First-principles data

When breithauptite (NiSb) [P6₃/mmc] (-1.5% [0001] uniaxial strain) is calculated with DFT (PBEsol) (remark: without LO-TO splitting), the highest zone-center phonon frequency is 283 cm⁻¹.

We ran DFT (PBEsol) on MgO₂Zn [P3m1] (remark: without LO-TO splitting) and found that its highest zone-center phonon frequency is 536 cm⁻¹.